Computed values

Calculations on Ba2CeZrS6 (space group P2_1/c) with r2SCAN+rVV10 yield a Ba 5p PDOS per atom integrated over occupied states of 6.0, an occupied Ba 5p band centre relative to the VBM of -11.77 eV, a Ce 5d PDOS per atom integrated over occupied states of 2.3, a Ce 4f PDOS per atom integrated over occupied states of 1.0, an occupied Ce 4f band centre relative to the VBM of -0.78 eV and a Zr 4d PDOS per atom integrated over occupied states of 2.6.
Calculations on Sr4Pt3Ga (space group Pmm2) with r2SCAN yield a Pt 5d PDOS per atom integrated over occupied states of 9.4, a mean energy of the filled platinum 5d states measured from the Fermi level of -2.70 eV, a Ga 4s PDOS per atom integrated over occupied states of 1.6, a mean energy of the filled gallium 4s states measured from the Fermi level of -6.28 eV, a Ga 4p PDOS per atom integrated over occupied states of 2.7 and a mean energy of the filled gallium 4p states measured from the Fermi level of -2.05 eV.
Calculations on K4Na2BiSb (space group P-6m2) with r2SCAN+rVV10 shifted to the HSE06 gap yield a calculated E_onset − Eg of 0.22 eV, a photon energy at which the direct absorption coefficient reaches 10 μm⁻¹ of 1.96 eV, an optical absorption coefficient for vertical transitions at a wavelength of 589 nm of 19 per μm and an ideal solar cell efficiency η (thickness L = 0.5 μm, direct absorption) of 18.7 %.
With r2SCAN+rVV10, we obtain for C5H11NO (space group Fdd2) an average net Bader charge per C atom of 0.25 e, an average net Bader charge per H atom of 0.10 e, an average net Bader charge per O atom of -1.21 e and an average net Bader charge per N atom of -1.12 e.
Calculations on YMg4Cu2 (space group Cmmm) with r2SCAN yield an intensity reflection coefficient at 450 nm of 64 %, an intensity reflection coefficient at 550 nm of 68 %, an intensity reflection coefficient at 633 nm of 70 % and an intensity reflection coefficient at 650 nm of 71 %.
With r2SCAN, we obtain for RbCoNbSe3 (space group P2_1/m) an energy offset ΔE to the next same-spin valence band of 0.10 eV.
Calculations on ScNbZn6 (space group P4/mmm) with r2SCAN yield a ħω_p of 3.65 eV, a root mean square (RMS) electron velocity on the Fermi surface of 3.99 ×10⁵ m/s, a ρλ of 15.9 ×10⁻¹⁶ Ω m², a minimum plasma energy ħω_p of 2.32 eV, a highest plasma frequency ωp in any direction of 4.15 eV and a ρλ along the most favorable axis of 12.5 ×10⁻¹⁶ Ω m².
With r2SCAN, we obtain for Y6Ni2Ge (space group Immm) a magnetic moment of 0.02 μB per atom.
Calculations on FeNp2N3 (space group Immm) with r2SCAN yield a real permittivity ε′ at 633 nm of 2.7 and an imaginary part of the dielectric function at 633 nm of 8.9.
Calculations on CaCuGe2O6 (space group C2/c) with r2SCAN+U yield an average copper spin moment with its induced spin polarisation included of 1 Bohr magnetons.
Calculations on C6H2Cl3OTl (space group C2/c) with r2SCAN+rVV10 yield a Tl 6s PDOS per atom integrated over occupied states of 1.8, an occupied Tl 6s band centre relative to the VBM of -3.84 eV, a Tl 6p PDOS per atom integrated over occupied states of 0.7, an occupied Tl 6p band centre relative to the VBM of -4.19 eV, a H 1s PDOS per atom integrated over occupied states of 0.7 and an occupied H 1s band centre relative to the VBM of -6.47 eV.
With r2SCAN+U, we obtain for FeP2TeO8 (space group P-1) a formation energy from the elements of -1.99 eV atom⁻¹.